Computed values

K4H3(OH) (No. 8)
functional: the Bethe-Salpeter equation (on r2SCAN's bands)
S1 exciton binding energy (BSE): 1.339 eV
first bright exciton energy above S1: 0.000 meV
total oscillator strength f_tot of the first bright exciton: 3.20 per nm³
f_osc (first bright exciton, optimal polarization): 9.6 per nm³
singlet–triplet exchange splitting of the lowest exciton: 474.3 meV

KSrCeSbO6 (R3)
functional: the Bethe-Salpeter equation (on r2SCAN's bands)
S1 exciton binding energy (BSE): 1.171 eV
first bright exciton energy above S1: 375 meV
total oscillator strength f_tot of the first bright exciton: 0.20 per nm³
singlet–triplet exchange splitting of the lowest exciton: 10.1 meV

RbH (No. 63), gap: G0W0
functional: the Bethe-Salpeter equation (on r2SCAN's bands)
S1 exciton binding energy (BSE): 0.721 eV
E(first bright exciton) − E(S1): 64 meV
total oscillator strength f_tot of the first bright exciton: 2.30 per nm³
f_osc (first bright exciton, optimal polarization): 6.9 per nm³
singlet–triplet exchange splitting of the lowest exciton: 311.4 meV

rhombohedral KIO3 (R3m), gap: G0W0
functional: the Bethe-Salpeter equation (on r2SCAN's bands)
S1 exciton binding energy (BSE): 0.534 eV
first bright exciton energy above S1: 0.000 meV
total oscillator strength f_tot of the first bright exciton: 2.41 per nm³
f_osc (first bright exciton, optimal polarization): 3.6 per nm³
singlet–triplet exchange splitting of the lowest exciton: 416.9 meV

Rb2AgScF6 (No. 148)
functional: the Bethe-Salpeter equation (on r2SCAN's bands)
S1 exciton binding energy (BSE): 2.871 eV
E(first bright exciton) − E(S1): 2270 meV
total oscillator strength f_tot of the first bright exciton: 0.16 per nm³
f_osc (first bright exciton, optimal polarization): 0.2 per nm³
singlet–triplet exchange splitting of the lowest exciton: 509.9 meV

KBr3 (No. 166)
functional: the Bethe-Salpeter equation (on r2SCAN's bands)
S1 exciton binding energy (BSE): 1.924 eV
first bright exciton energy above S1: 1214 meV
singlet–triplet exchange splitting of the lowest exciton: 550.3 meV

As2O3 (Cc), gap: G0W0
functional: the Bethe-Salpeter equation (on r2SCAN's bands)
S1 exciton binding energy (BSE): 0.934 eV
first bright exciton energy above S1: 0.000 meV
total oscillator strength f_tot of the first bright exciton: 3.27 per nm³
f_osc (first bright exciton, optimal polarization): 9.8 per nm³
singlet–triplet exchange splitting of the lowest exciton: 643.8 meV